{"compound": "Al8C2S7O", "space_group": "Cm", "method": "DFT-PBEsol", "remark": "doubtful: the cell and its end members may not have kept one structure", "E_mix (ref. Al4CO4 and Al4CS4, both Cmc21) [meV/atom]": 69.09}